HfFeRhIn (F-43m, cubic) was studied in AM05, where its V/N equals 15.5 Å3/atom.

SrVS3 (Cmc21) was studied in HSE, where its highest spin moment of any atom equals 1.207 μ_B.

BaLaRu2O6 (P4/mmm, tetragonal) was studied in LDA (remark: doubtful: it includes the strain energy of another functional's geometry), where its formation enthalpy equals -2.33 eV/atom.

Within GGA-PBEsol, Pd2AuIn4 (C2/m, monoclinic) is found to have a formation enthalpy of -0.35 eV/atom.

Within AK13, GeAsSe (Pnna) (+2.25% biaxial strain in the (001) plane) is found to have a calculated Eg of 1.97 eV.

Pd6AuCu2Sn3 (Pmmm, orthorhombic) ((010) plane strained biaxially by -2.25%) was studied in GGA-PBEsol, where its min. optical phonon freq. at Γ (imag. as negative) equals 56.73 cm^-1.

Within r²SCAN, VGe2 (P6_222, hexagonal) ((0001) plane strained biaxially by +1%) is found to have a strain perpendicular to the (0001) plane of -0.355 %.

Within r2SCAN+SOC, Ta2Si (I4/mcm, tetragonal) (+1.6% [100] uniaxial strain) is found to have a density of states within about 0.2 eV of the Fermi energy of 0.402 states/eV per atom.